Task: estimate the rev-vdW-DF2 result for ReWSSe3 in Pmn21.
Answer: volume 20.0 Å3/atom

Task: estimate the DFT (PBEsol) result for CdMg2O3 in I4/mmm.
Answer: volume 10.9 Å3/atom

Q: What does HSEsol give for Zr2S in P63/mmc (+0.75% uniaxial strain along [0001])?
A: The volume is 19.8 Å3/atom.

Q: What does MACE-MPA-0 (machine-learned potential) give for ZrLiSe2 in P-3m1 (+1.5% uniaxial strain parallel to [0001]) (remark: without LO-TO splitting)?
A: The highest Γ-point phonon frequency is 290 cm⁻¹.

Task: estimate the DFT (r2SCAN) result for CdMgSi2P4 in I-4.
Answer: m_e* 0.40 mₑ

Task: estimate the r2SCAN+rVV10 result for Ba3Sb2O8 in R-3m ((0001)-plane biaxial strain: -1.2%).
Answer: volume 17.0 Å3/atom

Task: estimate the DFT (r2SCAN) result for SnLi2GeSe3S in Cm ((100)-plane biaxial strain: +0.8%).
Answer: static dielectric constant 26.9

Q: What does PET-OMat-S (machine-learned potential) give for La2PtAu in P4/mmm?
A: The volume is 25.8 Å3/atom.

Q: What does vdW-DF3-opt1 give for HfRhPtAl in I-4m2?
A: The DOS near E_F (about ±0.2 eV) is 0.219 states/eV per atom and the average electron speed at the Fermi level is 3.702 10⁵ m/s.

Task: estimate the MEAM (force field) result for Ni4Fe in I4/m.
Answer: incompressibility 181 GPa

Task: estimate the r2SCANh result for Ba4BiAsO8 in Cmmm (on the lattice of Ba4BiSbO8).
Answer: theoretical minimum vertical band gap 2.804 eV

Q: What does DFT (PBEsol) give for antiperovskite Ca3NBi in Pm-3m (remark: without LO-TO splitting)?
A: The highest Γ-point phonon frequency is 299 cm⁻¹.

Task: estimate the DFT (PBEsol) result for KZrPO5 in C2/c.
Answer: lowest optical phonon frequency at Γ (imaginary shown as negative) 38.28 cm⁻¹, average ε_∞ 3.485 and zero-frequency electronic refractive index (directional average) 1.867

Task: estimate the hybrid DFT (HSE06) result for ZnPtRhNb in I-4m2.
Answer: formation energy from the elements -0.74 eV atom⁻¹

Q: What does HISS give for ZrTiTe6 in Pm?
A: The theoretical band-gap energy is 0.00 eV.

Task: estimate the OFR2 result for Rh2FeTa3 in P4/mmm.
Answer: theoretical band-gap energy 0.00 eV

Q: What does DFT (PBEsol) give for IrBaSiO6 in P312 (-1% uniaxial strain parallel to [11-20])?
A: The DOS near E_F (about ±0.2 eV) is 0.615 states/eV per atom, the spin polarization near the Fermi level is 28.08 % and the largest local magnetic moment (spin contribution) is 0.560 μ_B.

Task: estimate the PET-OMat-S (machine-learned potential) result for InCdAsTe in R3m.
Answer: incompressibility 40 GPa

Q: What does hybrid DFT (HSE06) give for Sn2Sc6N in P-3m1?
A: The theoretical band-gap energy is 0.00 eV.

Q: What does DFT (r2SCAN) give for Ga5PAs4 in I-4m2 ((001)-plane biaxial strain: -0.8%)?
A: The volume is 22.0 Å3/atom.

Task: estimate the DFT-LDA result for RbY2TlS4 in P-6m2.
Answer: theoretical minimum vertical band gap 2.445 eV

Task: estimate the DFT (PBEsol) result for Co4Ir3Ni in C222 (remark: doubtful: it relaxed to a cell whose proportions differ from the given one's by over 8%).
Answer: incompressibility 278 GPa

Q: What does DFT (r2SCAN) give for HfZr2S6 in C2/m?
A: The harmonic mean of the directional hole effective masses is 0.696 mₑ, the ω_max(Γ) of the simulation cell is 406.8 cm⁻¹ and the mixing energy relative to ZrS2 and HfS2 in the C2/m structure is -0.131 meV per atom.

Task: estimate the DFT (PBEsol) result for Pt3V in Pm-3m (-1% uniaxial strain parallel to [111]).
Answer: lowest optical phonon frequency at Γ (imaginary shown as negative) 113.6 cm⁻¹